Simulation summary

Calculations on Hf5CrSb2 (space group I4/mcm) with DFT-r2SCAN yield a density of 11.84 g/cm³, an energy above competing phases of 16 meV/atom, a cohesive energy of 5.45 eV/atom and a states at Fermi level of 0.60 per eV per atom.

Calculations on rhombohedral CdGa4P4S (space group R3m, no. 160) with DFT-r2SCAN yield a density of 4.30 g/cm³, an energy above competing phases of 21 meV/atom and a cohesive energy of 3.45 eV/atom.

Calculations on AgSbSe3 (space group Pnma) with r2SCAN+rVV10 yield a density of 5.73 g/cm³, an energy above competing phases of 108 meV/atom, a cohesive energy of 2.90 eV/atom and a states at Fermi level of 0.15 per eV per atom.

When Sr(NO3)2 (Pa-3) is measured, the density is 2.99 g/cm³ (cubic, single crystal, 298 K). Calculations on Sr(NO3)2 (space group Pa-3) with DFT-r2SCAN yield a density of 3.00 g/cm³, an energy above competing phases of -354 meV/atom and a cohesive energy of 4.33 eV/atom.

With DFT-r2SCAN, we obtain for monoclinic Sr2NdBiO6 (space group P2_1/c, no. 14) a density of 6.65 g/cm³ and an energy above competing phases of -25 meV/atom.

With DFT-r2SCAN, we obtain for Mg2AuGa (space group P21/m) a density of 7.06 g/cm³, an energy above competing phases of 6 meV/atom, a cohesive energy of 2.82 eV/atom and a states at Fermi level of 0.34 per eV per atom.

Calculations on monoclinic Ni5Sn (space group C2/m, no. 12) with DFT-r2SCAN yield a density of 9.58 g/cm³, an energy above competing phases of 56 meV/atom, a cohesive energy of 4.45 eV/atom and a states at Fermi level of 1.05 per eV per atom.

With DFT-r2SCAN, we obtain for BiSc3O6 (space group R-3) a density of 5.52 g/cm³, an energy above competing phases of 182 meV/atom and a cohesive energy of 6.17 eV/atom.

With DFT-r2SCAN, we obtain for monoclinic calcium metavanadate (space group C2/m, no. 12) a density of 3.10 g/cm³, an energy above competing phases of -11 meV/atom and a cohesive energy of 5.98 eV/atom.

With DFT-r2SCAN, we obtain for tetragonal CaAg2Bi2 (space group P4/nmm, no. 129) a density of 8.12 g/cm³, an energy above competing phases of 122 meV/atom, a cohesive energy of 2.74 eV/atom and a states at Fermi level of 0.24 per eV per atom.

Calculations on monoclinic ordered Sc0.25Al0.75N (space group Cm, no. 8) with r2SCAN+rVV10 yield a density of 3.34 g/cm³, an energy above competing phases of 164 meV/atom and a cohesive energy of 5.99 eV/atom.

Calculations on monoclinic ZnIn2SnSb4 (space group Pc, no. 7) with r2SCAN+rVV10 yield a density of 5.68 g/cm³, an energy above competing phases of 10 meV/atom, a cohesive energy of 2.81 eV/atom and a states at Fermi level of 0.00 per eV per atom.

With PBE0, we obtain for trigonal BaCa7Mg4O12 (space group P3m1, no. 156) a density of 3.80 g/cm³ and an energy above competing phases of 152 meV/atom.

With r2SCAN+U, we obtain for orthorhombic MnV2O5 (space group Cmcm, no. 63) a density of 4.30 g/cm³ and an energy above competing phases of 24 meV/atom.

Calculations on tetragonal YFe5B2 (space group P4/mmm, no. 123) with DFT-r2SCAN yield a density of 6.42 g/cm³, an energy above competing phases of 371 meV/atom, a cohesive energy of 4.85 eV/atom and a states at Fermi level of 0.36 per eV per atom.

With r2SCAN+rVV10, we obtain for tetragonal ordered Hg0.75Zn0.25S (space group I-42m, no. 121) a density of 6.93 g/cm³, an energy above competing phases of 37 meV/atom and a cohesive energy of 2.41 eV/atom.